InGaZnO4 quenched into the amorphous state at 270 K ps⁻¹, O atom (bonded to 1 In and 2 Ga; 2.78 Å from the defect) at an O vacancy (charge +2; the missing O was bonded to 1 In, 1 Ga and 1 Zn; nearest metals Ga at 1.7 Å, Zn at 2.4 Å, In at 2.9 Å, Zn at 3.1 Å and In at 3.6 Å) | r2SCAN (remark: such values missed their lab check; a learned potential made the glass; the structure isn't a minimum in HSE06) | C_Q (e²qQ/h) of ¹⁷O 4.70 MHz | quadrupolar asymmetry parameter ηQ 0.34
α-cristobalite SiO2(101) with 4.9 single silanols per nm², etch step (*O)3SiH + HF(g) → (*O)3SiF + H2(g) (HF replacing H), 1.63 nm² cell | transition-state theory on HSE06-D3(BJ)//r2SCAN+rVV10 with a CCSD(T) cluster correction (remark: r2SCAN+rVV10 missed its lab check on barriers) | base-10 logarithm of the reaction rate in s⁻¹ per unoccupied site, starting from the gaseous reactant at 1 Torr and 250 °C -10.7 | base-10 logarithm of the reaction rate in s⁻¹ per unoccupied site, starting from the gaseous reactant at 1 Torr and 600 °C -5.2 | base-10 logarithm of the first-order rate constant in s⁻¹ for reaction of the adsorbed reactant at 25 °C -20.9 | base-10 logarithm of the first-order rate constant in s⁻¹ for reaction of the adsorbed reactant at 250 °C -6.5 | base-10 logarithm of the first-order rate constant in s⁻¹ for reaction of the adsorbed reactant at 600 °C 1.1